Calculated properties

- amorphous Al2O3 with 7.2 OH per nm², bis(tert-butylimido)bis(dimethylamido)molybdenum adsorbed on a full inhibitor layer of aniline (bound by aniline + OH* → C6H6N* + H2O; 4.5 per nm²), 1.11 nm² cell: transition-state theory on HSE06-D3(BJ)//r2SCAN+rVV10 (remark: not checked against measurements; crowded by its periodic images; one patch of a glass that a learned potential made; the slab has a lower form; with estimated vibrations) log10 k<sub>des</sub> (k<sub>des</sub> in s⁻¹) for desorption of the intact molecule at 150 °C 10.6, log10 k<sub>des</sub> (k<sub>des</sub> in s⁻¹) for desorption of the intact molecule at 250 °C 12.4
- bare copper(111), bis(ethylcyclopentadienyl)ruthenium adsorbed on a full inhibitor layer of aniline (bound by aniline → C6H6N* + ½ H2; 5.4 per nm²), 1.48 nm² cell: transition-state theory on optB88-vdW//r2SCAN+rVV10 (remark: not checked against measurements; with estimated vibrations) log10 k<sub>des</sub> (k<sub>des</sub> in s⁻¹) for desorption of the intact molecule at 150 °C 12.1
- methylated amorphous SiO<sub>2</sub> as a model for SiOCH, with 2.8 Si–CH<sub>3</sub> nm⁻² and 1.4 OH nm⁻², tricarbonyl(trimethylenemethane)ruthenium adsorbed on a full inhibitor layer of butanoic acid (bound by nPrCOOH + OH* → C4H7O2* + H2O; 0.7 per nm²), 1.45 nm² cell: transition-state theory on r2SCAN+rVV10 (remark: not checked against measurements; one patch of a glass that a learned potential made; the slab may have a lower form; with estimated vibrations) log10 k<sub>des</sub> (k<sub>des</sub> in s⁻¹) for desorption of the intact molecule at 150 °C 12.1
- bare Mo(110), Mo(CO)6 adsorbed on a full inhibitor layer of bis(dimethylamino)dimethylsilane (bound by SiMe2(NMe2)2 → SiC6H17N2* + ½ H2; 2.0 per nm²), 1.54 nm² cell: transition-state theory on rev-vdW-DF2//r2SCAN+rVV10 (remark: not checked against measurements; with estimated vibrations) log10 k<sub>des</sub> (k<sub>des</sub> in s⁻¹) for desorption of the intact molecule at 150 °C 12.5
- amorphous Ta<sub>2</sub>O<sub>5</sub> with 4.7 OH/nm², tricarbonyl(trimethylenemethane)ruthenium adsorbed on a full inhibitor layer of bis(dimethylamino)dimethylsilane (bound by SiMe2(NMe2)2 + H* → SiC4H12N* + C2H7N; 3.1 per nm²), less one molecule per cell,, 1.27 nm² cell: transition-state theory on r2SCAN+rVV10 (remark: not checked against measurements; one patch of a glass that a learned potential made; the slab has a lower form; with estimated vibrations) log10 k<sub>des</sub> (k<sub>des</sub> in s⁻¹) for desorption of the intact molecule at 150 °C 12.6
- clean (100) surface of TiN, (1-ethyl-1,4-cyclohexadiene)(ethylbenzene)ruthenium adsorbed on a full inhibitor layer of aniline (bound by aniline → C6H6N* + ½ H2; 4.5 per nm²), 1.78 nm² cell: transition-state theory on optB88-vdW//r2SCAN+rVV10 (remark: not checked against measurements; its electronic state is in doubt; with estimated vibrations) log10 k<sub>des</sub> (k<sub>des</sub> in s⁻¹) for desorption of the intact molecule at 150 °C 11.3, log10 k<sub>des</sub> (k<sub>des</sub> in s⁻¹) for desorption of the intact molecule at 250 °C 12.8
- hydroxylated monoclinic ZrO2(-111), with 4.5 bridging OH per nm², HfCl4 adsorbed on a full inhibitor layer of trimethoxy(propyl)silane (bound by Si(nPr)(OMe)3 + H* → SiC5H13O2* + CH4O; 2.3 per nm²), 1.33 nm² cell: transition-state theory on r2SCAN+rVV10 (remark: not checked against measurements; with estimated vibrations) log10 k<sub>des</sub> (k<sub>des</sub> in s⁻¹) for desorption of the intact molecule at 150 °C 12.8
- amorphous HfO2 with 6.7 OH per nm², dimethylbis(methylcyclopentadienyl)hafnium adsorbed on a full inhibitor layer of bis(dimethylamino)dimethylsilane (bound by SiMe2(NMe2)2 + H* → SiC4H12N* + C2H7N; 1.7 per nm²), 1.19 nm² cell: transition-state theory on rev-vdW-DF2//r2SCAN+rVV10 (remark: not checked against measurements; crowded by its periodic images; one patch of a glass that a learned potential made; with estimated vibrations) log10 k<sub>des</sub> (k<sub>des</sub> in s⁻¹) for desorption of the intact molecule at 150 °C 12.6
- a-Si<sub>3</sub>N<sub>4</sub> surface bearing 4.3 NH<sub>2</sub> groups and 4.3 NH groups per nm², tricarbonyl(trimethylenemethane)ruthenium adsorbed on a full inhibitor layer of benzoic acid (bound by PhCOOH + NH2* → C7H5O2* + NH3; 4.3 per nm²), less one molecule per cell,, 1.16 nm² cell: transition-state theory on r2SCAN+rVV10 (remark: not checked against measurements; one patch of a glass that a learned potential made; the slab has a lower form; with estimated vibrations) log10 k<sub>des</sub> (k<sub>des</sub> in s⁻¹) for desorption of the intact molecule at 150 °C 12.0
- bare Ge(100) slab with buckled Ge–Ge dimers in p(2×2) periodicity, SiHCl3 adsorbed, 1.28 nm² cell: transition-state theory on rev-vdW-DF2//r2SCAN+rVV10 (remark: this method missed its lab check on desorption) log10 k<sub>des</sub> (k<sub>des</sub> in s⁻¹) for desorption of the intact molecule at 150 °C 12.4
- bare tungsten(110), (cyclopentadienyl)tris(dimethylamido)hafnium adsorbed on a full inhibitor layer of octylphosphonic acid (bound by OctPO3H2 → PC8H18O3* + ½ H2; 5.4 per nm²), less one molecule per cell,, 1.48 nm² cell: transition-state theory on r2SCAN+rVV10 (remark: not checked against measurements; the reference layer relaxed to a lower form; with estimated vibrations) log10 k<sub>des</sub> (k<sub>des</sub> in s⁻¹) for desorption of the intact molecule at 150 °C 12.3
- model native oxide of Mo: a-MoO<sub>3</sub>, 4.1 OH nm⁻², tetrakis(dimethylamido)hafnium adsorbed on a full inhibitor layer of (dimethylamino)trimethylsilane (bound by SiMe3(NMe2) + H* → SiC3H9* + C2H7N; 2.7 per nm²), 1.46 nm² cell: transition-state theory on rev-vdW-DF2//r2SCAN+rVV10 (remark: not checked against measurements; one patch of a glass that a learned potential made; with estimated vibrations) log10 k<sub>des</sub> (k<sub>des</sub> in s⁻¹) for desorption of the intact molecule at 150 °C 12.3
- Si(100)-(2×1) with one Si–OH and one Si–H per dimer and all Si–OH sites along the same edge of the row, Mo(CO)6 adsorbed, 1.18 nm² cell: transition-state theory on r2SCAN+rVV10 (remark: not checked against measurements) log10 k<sub>des</sub> (k<sub>des</sub> in s⁻¹) for desorption of the intact molecule at 150 °C 12.4
- 4H-SiC(0001) slab with every top-layer silicon atom terminated by one OH group, Mo(CO)6 adsorbed, 0.98 nm² cell: transition-state theory on optB88-vdW//r2SCAN+rVV10 (remark: not checked against measurements; on the hexagonally stacked one of this polytype's two terraces) log10 k<sub>des</sub> (k<sub>des</sub> in s⁻¹) for desorption of the intact molecule at 150 °C 12.0, log10 k<sub>des</sub> (k<sub>des</sub> in s⁻¹) for desorption of the intact molecule at 250 °C 12.9
- wurtzite CoO(0001) with 5.7 bridging OH per nm² (a model of native cobalt oxide), full inhibitor layer of pyridine (bound by pyridine → pyridine*), 1.40 nm² cell, 2.8 molecules per nm²: transition-state theory on HSE06-D3(BJ)//r2SCAN+rVV10 (remark: r2SCAN+rVV10 missed its lab check on layers' densities and losses; this layer may not form) log10 k<sub>des</sub> (k<sub>des</sub> in s⁻¹) for desorption of the intact molecule at 150 °C -2.8, log10 k<sub>des</sub> (k<sub>des</sub> in s⁻¹) for desorption of the intact molecule at 250 °C 1.0, log10 k<sub>des</sub> (k<sub>des</sub> in s⁻¹) for desorption of the intact molecule at 350 °C 3.5, log10 k<sub>des</sub> (k<sub>des</sub> in s⁻¹) for desorption of the intact molecule at 450 °C 5.3
- bare ruthenium(0001), (ethylcyclopentadienyl)(pyrrolyl)ruthenium adsorbed on a full inhibitor layer of acetic acid (bound by AcOH → C2H3O2* + ½ H2; 7.6 per nm²), 1.57 nm² cell: transition-state theory on optB88-vdW//r2SCAN+rVV10 (remark: not checked against measurements; with estimated vibrations) log10 k<sub>des</sub> (k<sub>des</sub> in s⁻¹) for desorption of the intact molecule at 150 °C 11.0, log10 k<sub>des</sub> (k<sub>des</sub> in s⁻¹) for desorption of the intact molecule at 250 °C 12.3
- AlN(0001) with every outermost Al atom capped, 75% by NH<sub>2</sub> and 25% by NH<sub>3</sub>, trichloro(cyclopentadienyl)hafnium adsorbed, 1.00 nm² cell: transition-state theory on rev-vdW-DF2//r2SCAN+rVV10 (remark: not checked against measurements; the polar slab has an unscreened field) log10 k<sub>des</sub> (k<sub>des</sub> in s⁻¹) for desorption of the intact molecule at 150 °C 12.1
- model native oxide of Cu: Cu<sub>2</sub>O(100), bridging OH coverage 5.6 per nm², tricarbonyl(trimethylenemethane)ruthenium adsorbed on a full inhibitor layer of aniline (bound by aniline + OH* → C6H6N* + H2O; 4.2 per nm²), 1.43 nm² cell: transition-state theory on HSE06-D3(BJ)//r2SCAN+rVV10 (remark: not checked against measurements; with estimated vibrations) log10 k<sub>des</sub> (k<sub>des</sub> in s⁻¹) for desorption of the intact molecule at 150 °C 12.5
- pristine Si<sub>0.5</sub>Ge<sub>0.5</sub>(100) with tilted dimers in a p(2×2) arrangement, SiHCl3 adsorbed, 1.22 nm² cell: transition-state theory on rev-vdW-DF2//r2SCAN+rVV10 (remark: not checked against measurements; one random arrangement of the alloy) log10 k<sub>des</sub> (k<sub>des</sub> in s⁻¹) for desorption of the intact molecule at 150 °C 12.5
- bare cobalt(0001), tetrakis(dimethylamido)hafnium adsorbed on a full inhibitor layer of ethanol (bound by EtOH → C2H5O* + ½ H2; 5.4 per nm²), less one molecule per cell,, 1.47 nm² cell: transition-state theory on optB88-vdW//r2SCAN+rVV10 (remark: not checked against measurements; the reference layer relaxed to a lower form; with estimated vibrations) log10 k<sub>des</sub> (k<sub>des</sub> in s⁻¹) for desorption of the intact molecule at 150 °C 10.5, log10 k<sub>des</sub> (k<sub>des</sub> in s⁻¹) for desorption of the intact molecule at 250 °C 12.2
- bare C54-phase TiSi<sub>2</sub>(001), tetrakis(dimethylamido)hafnium adsorbed on a full inhibitor layer of butanethiol (bound by BuSH → C4H9S* + H*; 5.1 per nm²), less one molecule per cell,, 1.57 nm² cell: transition-state theory on rev-vdW-DF2//r2SCAN+rVV10 (remark: not checked against measurements; the slab has a lower form; with estimated vibrations) log10 k<sub>des</sub> (k<sub>des</sub> in s⁻¹) for desorption of the intact molecule at 150 °C 12.3